According to BEEF-vdW, OsRu₂Pd₄ (C2/m, #12) has a formation energy of 0.2 eV per atom. At the PET-OMAD-S (machine-learned potential) level, Sr₄Pt₂Au (R3̄m, #166) shows a formation energy of -0.6 eV per atom. At the r2SCAN+SOC level, Pd₃AuSn₂Sb₆ (R3̄, #148) (remark: doubtful: it includes the strain energy of another functional's geometry) shows a formation energy of -0.2 eV per atom. According to r2SCAN+D4, BaS₃ (barium trisulfide) (Aea2, #41) has a formation energy of -1.3 eV per atom.